DFT results

r2SCAN+rVV10 run on CsCl-type AlIr, W-for-Ir substitution, 1 in 16 (remark: doubtful: a missing or small moment may come from starting with too little spin, or none) finished: electronic density of states near the Fermi level (within about 0.4 eV) = 0.236 states/eV per atom